Computed values

Hf₂NbSe₂Te₄ (P3m1), neutral Se-site vacancy (site 1 of 2), 36 atoms per supercell, pure elements as reference
functional: mBEEF
remark: doubtful: it includes the strain energy of another functional's geometry
defect formation enthalpy ΔHf: 3.93 eV

Ag₇Al (Fm3̄m), Al-site Ge, 1 of 4 replaced
functional: BEEF-vdW
remark: doubtful: it includes the strain energy of another functional's geometry
substitution energy E_sub: 0.56 eV

Ag₁₅InSn₄ (P4/mmm), neutral O interstitial, 40 atoms per supercell, pure elements as reference
functional: DFT (PBEsol)
remark: doubtful
defect formation enthalpy ΔHf: -0.22 eV

ZrTa2AlC2 (P63/mmc), neutral Al vacancy, 48-atom cell, from the pure elements
functional: r2SCAN+D3(BJ)-ATM
defect formation enthalpy ΔHf: 3.57 eV

RhGa4 (P-421c)
functional: HSE06 hybrid DFT
calculated electronic band gap: 0.00 eV

Ag₈Cu (C2/m), (100) face, film thickness 8.7 Å
functional: vdW-DF3-opt2
remark: doubtful
DOS near EF (about ±0.2 eV): 0.308 states/eV per atom

Ti₈AlC₄ (I4/m), neutral Ti-site vacancy (site 2 of 2), 26-atom simulation cell
functional: r2SCAN meta-GGA
DOS near EF (about ±0.4 eV): 0.610 states/eV per atom

PdNb2S2Se4 (C2/m), neutral O interstitial, 27-atom cell, from the pure elements
functional: HSE06 hybrid DFT
remark: doubtful: it includes the strain energy of another functional's geometry
defect formation enthalpy ΔHf: -0.16 eV

Hf₄Ti₂Si₃Ge (Amm2)
functional: DFT-LDA
remark: doubtful: it includes the strain energy of another functional's geometry
energy relative to the composition-weighted average of Hf₂TiSi₂ and Hf₂TiGe₂ in their P4/mbm forms: 0.677 meV/atom

MoPtPd, (110) film, about 11 Å thick (on the ordered crystal's own axes), with Au for the outermost Pd
functional: r2SCAN meta-GGA
DOS near EF (about ±0.2 eV): 0.647 states/eV per atom

K2LiInAs2 (Cmce), (110) surface, 4.9 Å film
functional: optPBE-vdW
ionisation energy: 3.40 eV

Li₂Cu₂TiS₄ (I4̄2m), (001) face, film thickness 11.2 Å
functional: MACE-MPA-0 (machine-learned potential)
E_surf: 0.37 J/m²

Li3In2 (R-3m), (10-11) surface, 7.8 Å film
functional: r2SCAN meta-GGA
DOS near EF (about ±0.2 eV): 0.390 states/eV per atom

W₂SiC (Pmm2)
functional: DFT (PBEsol)
bulk modulus B0: 265 GPa

LaFAt₂ (R3m), 2D sheet, 1L
functional: rVV10
E_vac − E_CBM: 3.81 eV

Ta4WMo, (110) film, about 9 Å thick, with Ti for the outermost W
functional: r2SCAN meta-GGA
workfunction: 4.79 eV

PdAg₃, (100)-oriented film, film thickness ca. 12 Å, {0001} surface in the underlying hexagonal setting, Au substitution at the outermost Ag positions
functional: HSE06 hybrid DFT
calculated electronic band gap: 0.00 eV

La₄InTe₃ (I4/mmm)
functional: r2SCAN+SOC
DOS near EF (about ±0.4 eV): 0.451 states/eV per atom

L21 TiMn₂Al
functional: PBEsol+DMFT
maximum PM-phase persistent d-shell moment: 1.591 μB
largest equal-time local magnetic moment of any d shell: 2.460 μB

gamma′-trinickel aluminide, neutral Ni-site vacancy, 32-atom simulation cell
functional: DFT (PBEsol)
DOS near EF (about ±0.4 eV): 1.030 states/eV per atom
DOS spin polarization near EF: -19.63 %
total spin magnetic moment of the cell: 4.345 μB
largest local spin magnetic moment μ_spin: 0.248 μB

MoCo₂ (Cmcm), (001) face, film thickness 6.1 Å
functional: HSE06 hybrid DFT
calculated electronic band gap: 0.00 eV

MgAgZn₂ (I4̄m2), neutral Zn antisite on the Ag site, 32-atom simulation cell
functional: HSE12
DOS near EF (about ±0.4 eV): 0.217 states/eV per atom

Y₂Pt₂In₃ (C2/m)
functional: PET-MAD-S 1.6 (machine-learned potential)
average volume per atom: 22.2 Å³/atom

RhAu₂Zn₃ (P4/mmm)
functional: DFT (PBEsol)
average volume per atom: 14.6 Å³/atom

SrIn6Ga2 (P4/mmm)
functional: DFT (PBEsol)
DOS near EF (about ±0.4 eV): 0.430 states/eV per atom

nevskite (bismuth monoselenide) (P3̄m1), Bi-site Cd (site 2 of 3), 1 of 18 replaced
functional: r2SCAN+D3(BJ)
remark: doubtful
substitution energy E_sub: -0.44 eV

Ni₂AgSn₄ (R3̄m)
functional: r2SCAN+rVV10
average volume per atom: 19.5 Å³/atom

SrLaAuGe (F4̄3m), (110) face, film thickness 10.6 Å
functional: r2SCAN+SOC
ionisation energy: 2.84 eV

SrMnPdAs₂ (I4̄m2), (100) face, film thickness 8.3 Å
functional: HSE06 hybrid DFT
calculated electronic band gap: 0.00 eV

Ir₈Cu (I4/mmm), (100) face, film thickness 8.1 Å
functional: BEEF-vdW
remark: doubtful: it includes the strain energy of another functional's geometry
E_surf: 2.81 J/m²

SrTe₂ (I4/mcm), (100) face, film thickness 6.9 Å
functional: WC
remark: doubtful: it includes the strain energy of another functional's geometry
E_surf: 0.45 J/m²

HfTiInN (P-3m1)
functional: PET-MAD-S 1.6 (machine-learned potential)
remark: without LO-TO splitting
highest Γ-point phonon frequency: 544 cm^-1